Computed values

the gas-phase dissociative electron attachment e⁻ + Si(O)MeCl → SiMeCl + O⁻ was studied in ωB97M-V//ωB97X-D3(BJ) (remark: not checked against measurements), where its thermochemical reaction threshold ΔE(0 K) equals 4.58 eV.
the half-cell reaction [TeO(OH)₅]⁻ + 2 H⁺ + 2 e⁻ ⇌ [TeO₂(OH)(H₂O)]⁻ + 2 H₂O (aqueous) was studied in r2SCAN-D4/SMD//B3LYP-D4 with 12 explicit outer waters (remark: the method's mean absolute error on like measurements is 0.30 V), where its standard half-cell reduction potential versus SHE equals 0.83 V.